Simulation summary

## VCrSi$_{4}$ [P2]
DFT (r2SCAN) results
remark: the crystal is unstable
energy liberated by reaction with solid Al: 0.05 eV per Al atom

## HfMoN [P4/nmm]
DFT (r2SCAN) results
remark: the crystal is unstable
energy liberated by reaction with solid Al: 1.62 eV per Al atom

## Sc$_{2}$O [Fd$\bar{3}$m]
DFT (r2SCAN) results
remark: the crystal is unstable
energy liberated by reaction with solid Al: 1.83 eV per Al atom

## YMnC2 [Cmcm]
DFT (r2SCAN) results
remark: the crystal is unstable
energy liberated by reaction with solid Al: 0.56 eV per Al atom

## GeNbTe$_{6}$ [Pm]
DFT (r2SCAN) results
remark: the crystal is unstable
energy liberated by reaction with solid Al: 4.05 eV per Al atom

## Zr$_{3}$Te [I$\bar{4}$], species: Al, start: crystal
DFT (r2SCAN) results
energy liberated by reaction with solid Al: 1.14 eV per Al atom
mass of Al taken up in step 1 relative to initial sample mass: 9.2 %

## C49 zirconium disilicide
DFT (r2SCAN) results
energy liberated by reaction with solid Al: 0.04 eV per Al atom
mass of Al taken up in step 1 relative to initial sample mass: 54.9 %

## LaInO [P4/nmm]
DFT (r2SCAN) results
remark: the crystal is unstable
energy liberated by reaction with solid Al: 2.26 eV per Al atom

## CaNiN [P42/mmc]
DFT (r2SCAN) results
energy liberated by reaction with solid Al: 1.70 eV per Al atom
mass of Al taken up in step 1 relative to initial sample mass: 12.0 %

## TbAl$_{2}$Ge$_{2}$ [P$\bar{3}$m1]
DFT (r2SCAN) results
energy liberated by reaction with solid Al: 0.00 eV per Al atom
mass of Al taken up in step 1 relative to initial sample mass: 0.0 %

## Ca$_{2}$Hg [Pnma]
DFT (r2SCAN) results
energy liberated by reaction with solid Al: 0.48 eV per Al atom
mass of Al taken up in step 1 relative to initial sample mass: 9.6 %

## Tm$_{10}$In$_{3}$Bi$_{3}$ [P$\bar{6}$2m]
DFT (r2SCAN) results
energy liberated by reaction with solid Al: 0.82 eV per Al atom
mass of Al taken up in step 1 relative to initial sample mass: 1.7 %

## Ni$_{8}$GeSi$_{7}$ [P$\bar{1}$]
DFT (r2SCAN) results
remark: the crystal is unstable
energy liberated by reaction with solid Al: 0.93 eV per Al atom

## BaMg$_{3}$Ge$_{2}$ [C2/m]
DFT (r2SCAN) results
remark: the crystal is unstable
energy liberated by reaction with solid Al: 0.47 eV per Al atom

## Sr$_{2}$Ti$_{2}$Sb$_{2}$OF$_{2}$ [I4/mmm]
DFT (r2SCAN) results
energy liberated by reaction with solid Al: 0.34 eV per Al atom
mass of Al taken up in step 1 relative to initial sample mass: 19.0 %

## CaZn2 [Imma]
DFT (r2SCAN) results
energy liberated by reaction with solid Al: 0.37 eV per Al atom
mass of Al taken up in step 1 relative to initial sample mass: 31.6 %

## ScNi$_{2}$In [Fm$\bar{3}$m]
DFT (r2SCAN) results
energy liberated by reaction with solid Al: 1.11 eV per Al atom
mass of Al taken up in step 1 relative to initial sample mass: 9.7 %

## La$_{6}$Al$_{3}$S$_{14}$ [P3]
DFT (r2SCAN) results
remark: the crystal is unstable
energy liberated by reaction with solid Al: 6.07 eV per Al atom

## Ca$_{2}$CuAl$_{4}$Ge$_{2}$ [I4/mmm]
DFT (r2SCAN) results
remark: the crystal is unstable
energy liberated by reaction with solid Al: 0.68 eV per Al atom

## Y$_{2}$CuAl$_{3}$ [R$\bar{3}$m]
DFT (r2SCAN) results
remark: the crystal is unstable
energy liberated by reaction with solid Al: 0.75 eV per Al atom